DFT results

formula	system	functional	remark	switching barrier [meV per 4-atom cell]
2D Sn2STe (SnS prototype), top Sn+S, bottom Sn+Te	uniform P reversal, clamped lattice	LDA	not checked against measurements; the gap closes away from the polar form, so it's sensitive to the k-mesh	53.22